First-principles data

| compound | space group | system | theory | remark | result |
|---|---|---|---|---|---|
| rutile-type RuO2 | - | substitutional P impurity at the Ru site, 1 out of 8 | r2SCAN-L | - | near-Fermi-level density of states (DOS, window half-width ≈ 0.4 eV) 0.630 states/eV per atom |
| SrFe2In3 | Cmcm, no. 63 | substitutional Ga impurity at the In site (8-fold site), 1 out of 12 | r2SCAN | not the ground state | near-Fermi-level density of states (DOS, window half-width ≈ 0.4 eV) 0.562 states/eV per atom; spin polarization P close to the Fermi level -39.60 %; net μ_spin per cell 21.28 μB; maximum local spin moment 2.858 μB |
| Ta2MoSi2C5 | P3m1, no. 156 | - | r2SCAN | - | near-Fermi-level density of states (DOS, window half-width ≈ 0.4 eV) 0.407 states/eV per atom |
| HfPdAgIn | F-43m | Cd substituting for In, 1 in 8 | PBEsol | - | near-Fermi-level density of states (DOS, window half-width ≈ 0.4 eV) 0.424 states/eV per atom |
| Sc2Ge2Te5 | R3m, no. 160 | - | r2SCAN+rVV10 | - | near-Fermi-level density of states (DOS, window half-width ≈ 0.4 eV) 0.182 states/eV per atom |
| Ba2MgZn3Si4 | P-4m2, no. 115 | substitutional Li impurity at the Zn site (4-fold site), 1 out of 12 | r2SCAN | - | near-Fermi-level density of states (DOS, window half-width ≈ 0.4 eV) 0.261 states/eV per atom |
| SrMg5In2 | Immm, no. 71 | substitutional Al impurity at the In site, 1 out of 6 | HISS | - | near-Fermi-level density of states (DOS, window half-width ≈ 0.4 eV) 0.319 states/eV per atom |
| Y3GeC | Cmcm | (100) surface, 7.4 Å film | r2SCAN+SOC | - | near-Fermi-level density of states (DOS, window half-width ≈ 0.4 eV) 0.496 states/eV per atom |
| CaCu11Si | P-1, no. 2 | - | PBEsol | - | near-Fermi-level density of states (DOS, window half-width ≈ 0.4 eV) 0.325 states/eV per atom |
| A15 V3As | Pm-3n | - | HSE06 | - | near-Fermi-level density of states (DOS, window half-width ≈ 0.4 eV) 0.334 states/eV per atom |
| TiRu6Al5 | Cmmm, no. 65 | - | PBEsol | - | near-Fermi-level density of states (DOS, window half-width ≈ 0.4 eV) 0.727 states/eV per atom; G_VRH 109.6 GPa; modulus of elasticity (Hill average) 282.4 GPa; VRH Poisson's ratio 0.288; isotropic aggregate VP 6.712 km/s; polycrystalline shear wave velocity 3.659 km/s |
| FeBi2O6 | P42/mnm, no. 136 | substitutional Ti impurity at the Bi site, 1 out of 8 | AM05 | - | near-Fermi-level density of states (DOS, window half-width ≈ 0.4 eV) 0.286 states/eV per atom; spin polarization P close to the Fermi level -1.13 %; net μ_spin per cell 15.91 μB; maximum local spin moment 3.763 μB |
| Nb6WIr | Amm2, no. 38 | substitutional vanadium impurity at the Nb site (site 1 of 4), 1 out of 24 | PBEsol | - | near-Fermi-level density of states (DOS, window half-width ≈ 0.4 eV) 0.709 states/eV per atom |
| Ba4SrIn6 | P-6m2, no. 187 | neutral vacancy on the In sublattice (5-fold site), periodic cell with 33 atoms | r2SCAN | - | near-Fermi-level density of states (DOS, window half-width ≈ 0.4 eV) 0.582 states/eV per atom |
| Pd2AgSn4 | R-3m, no. 166 | - | optPBE-vdW | - | near-Fermi-level density of states (DOS, window half-width ≈ 0.4 eV) 0.392 states/eV per atom |
| PtNi5Ga2 | I4/mmm, no. 139 | neutral vacancy on the Ni sublattice (next to 4 Ga and 8 Ni), periodic cell with 32 atoms | PBEsol | - | near-Fermi-level density of states (DOS, window half-width ≈ 0.4 eV) 0.998 states/eV per atom; spin polarization P close to the Fermi level -26.07 %; net μ_spin per cell 5.46 μB; maximum local spin moment 0.399 μB |